Calculated properties

Q: What does PBE0-D3(BJ)//ωB97X-D3(BJ) give for the gas-phase dissociation Ni(CO)3(SMe2) → Ni(CO)3 + Me2S (remark: not checked against measurements)?
A: The bond dissociation energy at 0 K is 0.85 eV.

Task: estimate the r2SCAN-D4//ωB97X-D3(BJ) result for the gas-phase dissociation RhCp(CO)(N2) → RhCp(N2) + CO (remark: not checked against measurements; a ground state's spin is unsure).
Answer: bond dissociation energy at 0 K 2.44 eV

Task: estimate the ωB97M-V//ωB97X-D3(BJ) result for the gas-phase dissociation Ge(O)H → GeH + O (remark: not checked against measurements).
Answer: bond dissociation energy at 0 K 4.42 eV

Task: estimate the CCSD(T)//ωB97X-D3(BJ) result for cleavage of the CFCl–Cl bond in gas-phase CFCl2 (remark: not checked against measurements).
Answer: bond dissociation energy at 0 K 2.43 eV

Task: estimate the B2GP-PLYP-D3(BJ)//ωB97X-D3(BJ) result for cleavage of the TaCl3(OH)–Cl bond in gas-phase TaCl4(OH) (remark: not checked against measurements).
Answer: bond dissociation energy at 0 K 3.91 eV

Q: What does B2GP-PLYP-D3(BJ)//ωB97X-D3(BJ) give for the gas-phase dissociation Hmmp → CH3OCH2C(CH3)2 + OH (parent molecule: 1-methoxy-2-methyl-2-propanol) (remark: not checked against measurements)?
A: The bond dissociation energy at 0 K is 4.04 eV.

Task: estimate the CCSD(T)//ωB97X-D3(BJ) result for the reaction Zn(SH)(g) → Zn(g) + SH(g) (remark: not checked against measurements).
Answer: bond dissociation energy at 0 K 1.21 eV

Q: What does ωB97M-V//ωB97X-D3(BJ) give for the gas-phase dissociation Si(iBu)F2 → SiF2 + iBu (remark: not checked against measurements)?
A: The bond dissociation energy at 0 K is 1.50 eV.

Task: estimate the B2GP-PLYP-D3(BJ)//ωB97X-D3(BJ) result for cleavage of the OsF3–O bond in gas-phase OsOF3 (remark: not checked against measurements).
Answer: bond dissociation energy at 0 K 5.59 eV

Q: What does CCSD(T)//ωB97X-D3(BJ) give for the reaction CrO2Cl(NH2)(g) → CrO2Cl(g) + NH2(g) (remark: not checked against measurements; some of this molecule's thresholds have a large triples correction; spin-contaminated)?
A: The bond dissociation energy at 0 K is 3.44 eV.

Task: estimate the PBE0-D3(BJ)//ωB97X-D3(BJ) result for the gas-phase dissociation IrCp(NH3) → Ir(NH3) + Cp (remark: not checked against measurements).
Answer: bond dissociation energy at 0 K 3.57 eV

Task: estimate the B2GP-PLYP-D3(BJ)//ωB97X-D3(BJ) result for the gas-phase dissociation Cu(OAc) → Cu + OAc (remark: not checked against measurements).
Answer: bond dissociation energy at 0 K 3.41 eV

Task: estimate the ωB97M-V//ωB97X-D3(BJ) result for cleavage of the CrO–Br bond in gas-phase CrOBr (remark: not checked against measurements).
Answer: bond dissociation energy at 0 K 3.65 eV

Q: What does CCSD(T)//ωB97X-D3(BJ) give for cleavage of the SiCl(C2H4)–Cl bond in gas-phase SiCl2(C2H4) (remark: not checked against measurements)?
A: The bond dissociation energy at 0 K is 4.59 eV.

Q: What does r2SCAN-D4//ωB97X-D3(BJ) give for the gas-phase dissociation SnMe4 → SnMe3 + CH3 (remark: not checked against measurements)?
A: The bond dissociation energy at 0 K is 2.70 eV.

Task: estimate the PBE0-D3(BJ)//ωB97X-D3(BJ) result for the gas-phase dissociation AlCl2(Me-amd) → AlCl2 + Me-amd (Me-amd: N,N'-dimethylacetamidinato) (remark: not checked against measurements).
Answer: bond dissociation energy at 0 K 5.15 eV

Task: estimate the ωB97M-V//ωB97X-D3(BJ) result for cleavage of the IrCl–Cl bond in gas-phase IrCl2 (remark: not checked against measurements).
Answer: bond dissociation energy at 0 K 3.92 eV

Q: What does PBE0-D3(BJ)//ωB97X-D3(BJ) give for the gas-phase dissociation ReO3(NH2) → ReO2(NH2) + O (remark: not checked against measurements)?
A: The bond dissociation energy at 0 K is 5.84 eV.

Task: estimate the ωB97M-V//ωB97X-D3(BJ) result for the gas-phase dissociation Cr(PF3)2 → Cr(PF3) + PF3 (remark: not checked against measurements).
Answer: bond dissociation energy at 0 K 0.31 eV

Q: What does CCSD(T)//ωB97X-D3(BJ) give for the gas-phase dissociation InMe(OH) → InMe + OH (remark: not checked against measurements)?
A: The bond dissociation energy at 0 K is 2.43 eV.

Task: estimate the PBE0-D3(BJ)//ωB97X-D3(BJ) result for the gas-phase dissociation BMe3(NCMe) → BMe2(NCMe) + CH3 (NCMe: acetonitrile) (remark: not checked against measurements).
Answer: bond dissociation energy at 0 K 2.45 eV

Task: estimate the PBE0-D3(BJ)//ωB97X-D3(BJ) result for the gas-phase dissociation Ru(CO)(PMe3) → Ru(CO) + PMe3 (remark: not checked against measurements; a ground state's spin is unsure).
Answer: bond dissociation energy at 0 K 1.79 eV

Task: estimate the r2SCAN-D4//ωB97X-D3(BJ) result for the gas-phase dissociation GaMe2(CH2Ph) → GaMe2 + CH2Ph (remark: not checked against measurements).
Answer: bond dissociation energy at 0 K 2.48 eV

Task: estimate the ωB97M-V//ωB97X-D3(BJ) result for the gas-phase dissociation Hf(OMe)4(NCMe) → Hf(OMe)4 + MeCN (NCMe: acetonitrile) (remark: not checked against measurements).
Answer: bond dissociation energy at 0 K 0.30 eV